Simulation summary

Formula, Symmetry, System, Functional, Result
Hg2Be3Se3Te2, Cm, -, DFT (r2SCAN), onset of strong absorption (10 per μm) 2.269 eV; reflectance at 589 nm 29.71 %; refractive index at 589 nm 3.368; extinction coefficient at 589 nm 0.295; refractive index at 193 nm 2.148; extinction coefficient at 193 nm 2.322
gadolinium monosilicide (GdSi), Pnma, "(010)-oriented surface, film thickness 3.8 Å", PBEsol+U, work function 3.05 eV
Ge2C, I41/amd, "neutral Ge interstitial, 30-atom cell", hybrid DFT (HSE06), density of states within about 0.4 eV of the Fermi level 0.077 states/eV per atom
Nb2VW, Fm-3m, -, DFT (r2SCAN), density of states within about 0.2 eV of the Fermi level 1.243 states/eV per atom; mean Fermi velocity 5.143 10⁵ m/s